| Crystal | System | Functional | Remark | Lowest activation energy for migration along the boundary minus that in the bulk [eV] | Migration barrier in the easiest direction minus the bulk's, plus the segregation energy [eV] |
|---|---|---|---|---|---|
| diffusion of the Si self-interstitial along the coincidence interface of B20 CoSi(001) with Ti(0001) | 6:15 lattice match, 0° rotation, strains of 3.4% and -0.5% in Ti | r2SCAN meta-GGA | this method missed its lab check; an idealized interface; metastable, as the host can rebuild around the defect; the host has moments that may be an artifact; not relaxed in its magnetic state; may depend on the cell's width; the defect's lowest form includes an antisite, and might come apart; r2SCAN probably overstates its magnetism; the interface was relaxed in a higher electronic state | 1.88 | -4.04 |
| diffusion of the pair of substitutional Cl and a vacancy on N sites along the Σ7 (21-30) twin boundary in WC-type TaN | - | r2SCAN meta-GGA | not checked against measurements; not relaxed in its magnetic state | -0.36 | -5.77 |